According to CCSD(T)//ωB97X-D3(BJ), the reaction RhF₅(g) + e⁻ → RhF₄(g) + F⁻(g) (remark: not checked against measurements) has a thermochemical threshold at 0 K of -1.92 eV.

At the ωB97M-V//ωB97X-D3(BJ) level, the gas-phase dissociative ionization e⁻ + SnMe2F → SnMe2 + F⁺ + 2 e⁻ (remark: not checked against measurements) shows a thermochemical threshold at 0 K of 21.46 eV.

At the B2GP-PLYP-D3(BJ)//ωB97X-D3(BJ) level, the gas-phase dissociative electron attachment e⁻ + ZnMe2(thf) → ZnMe(thf) + CH3⁻ (thf: tetrahydrofuran) (remark: not checked against measurements) shows a thermochemical threshold at 0 K of 3.18 eV.

According to B2GP-PLYP-D3(BJ)//ωB97X-D3(BJ), the reaction HfOI(g) + e⁻ → HfI(g) + O⁻(g) (remark: not checked against measurements; spin-contaminated) has a thermochemical threshold at 0 K of 6.46 eV.